According to DFT-LDA, an atomically thin sheet of HfTiSnS6 (Cm) (N = 2 layers) (remark: doubtful) has an ionization potential of 6.60 eV.
According to DFT-LDA, the (100) face of LiVF4 (Cmmm) (film 9.6 angstroms in thickness) (remark: doubtful: it includes the strain energy of another functional's geometry) has a surface energy of 1.93 J/m².
According to r2SCAN meta-GGA, the (110) face of IrIn2 (Fm-3m) (film 6.7 angstroms in thickness) has a work function of 4.42 eV.
According to GGA-PBEsol, the (10-10) face of Nb2Cu3Al (P63/mmc) (film 12.8 angstroms in thickness) (remark: doubtful: a missing or small moment may come from starting with too little spin, or none) has a largest spin moment on one atom of 0.000 μB.
According to GGA-PBEsol, Ti substituting for Bi in Bi4Ge3O12 (I-43d) (1 in 8) has a substitution energy of -2.40 eV.
At the HSE06 hybrid DFT level, GaSi3Sn4Bi4 (Cm) shows a formation energy of 0.34 eV per atom.
According to GGA-PBEsol, a Sb_Cd center in CdZnO2 (Cmmm) (1 out of 8) has a substitution energy of 0.39 eV.
At the HSE06 hybrid DFT level, the (110) surface of TiPd2Zn3 (P4mm) (6.7 Å film) (remark: doubtful) shows a spin polarisation near the Fermi level of 0.48 %.